- NiNb<sub>2</sub> [Fmmm, #69]: HISS (remark: without LO-TO splitting) top optical phonon 235 cm⁻¹
- Ga2Se2Te [R3m]: optPBE-vdW (remark: without LO-TO splitting) top optical phonon 218 cm⁻¹
- stannite Cu2ZnSiS4 [I-42m]: PET-OMat-S (machine-learned potential) (remark: without LO-TO splitting) top optical phonon 483 cm⁻¹
- Co5Pd3 [Pmm2]: EAM (force field) (remark: without LO-TO splitting) top optical phonon 275 cm⁻¹
- ReIr8 [I4/mmm]: DFT (PBEsol) (remark: without LO-TO splitting) top optical phonon 206 cm⁻¹
- TiPdSi [P63mc]: HSEsol (remark: without LO-TO splitting) top optical phonon 355 cm⁻¹
- CH<sub>3</sub>Cl [P2<sub>1</sub>/c, #14]: DFT (LDA) (remark: without LO-TO splitting) top optical phonon 3057 cm⁻¹
- Sr<sub>2</sub>CN<sub>2</sub>F<sub>2</sub> [P-3m1, #164]: PET-MAD-S 1.6 (machine-learned potential) (remark: without LO-TO splitting) top optical phonon 2066 cm⁻¹
- CaTeO<sub>4</sub> [I4<sub>1</sub>/a, #88]: SevenNet-l3i5 (machine-learned potential) (remark: without LO-TO splitting) top optical phonon 719 cm⁻¹
- GaFePdHf [F-43m, #216]: MACE-MPA-0 (machine-learned potential) (remark: not the ground state; without LO-TO splitting) top optical phonon 155 cm⁻¹
- Ni<sub>4</sub>Co<sub>4</sub>Fe [I4/mmm, #139]: EAM (force field) (remark: without LO-TO splitting) top optical phonon 275 cm⁻¹
- Mg<sub>2</sub>BaSi<sub>2</sub>O<sub>7</sub> [C2/c, #15], ε<sub>biax</sub> = +4.5% in the (001) plane, all other strains zero: DFT (r2SCAN) (remark: without LO-TO splitting) top optical phonon 1043 cm⁻¹